First-principles data

| formula | space group | system | method | remark | result |
|---|---|---|---|---|---|
| Cu2GaAlSe4 | Fmm2 | - | PET-OMat-S (machine-learned potential) | - | atomic volume 22 Å³ per atom |
| tetragonal W2FeB2 | No. 127 | uniaxial strain ε = +0.5% along [001] | TPSS | - | density of states within about 0.2 eV of the Fermi energy 0.448 states/eV per atom; DOS spin polarization near E_F -34.86 %; max. atomic spin moment m_s 1.609 μ_B; strain energy 0.299 meV per atom; σ (uniaxial, tension positive) 1.786 GPa |
| monoclinic CaBiSe2Br | No. 12 | -0.75% isotropic strain within the (001) plane | HSE06 | - | calculated VBM–CBM gap 2.3 eV |
| trigonal NdAlSi2 | No. 164 | - | BLYP+U+SOC | - | magnetic moment per atom 0.8 μB/atom |
| monoclinic CuAuBi2Te6 | No. 8 | uniaxial strain ε = +2.4% along [001] | CHGNet 0.3.0 (machine-learned potential) | doubtful: it relaxed to a cell whose proportions differ from the given one's by over 8% | strain energy 0.555 meV per atom; σ (uniaxial, tension positive) 0.188 GPa |
| trigonal RuCo2NiGe2 | No. 156 | - | PET-OMat-S (machine-learned potential) | without LO-TO splitting | highest-frequency Γ mode without LO–TO splitting 269 cm^-1 |
| tetragonal PtPdAuGa | No. 99 | - | PET-OMAD-S (machine-learned potential) | - | incompressibility 180 GPa |
| tetragonal Nb3Pt2 | No. 139 | - | LDA | - | density of states within about 0.2 eV of the Fermi energy 0.805 states/eV per atom |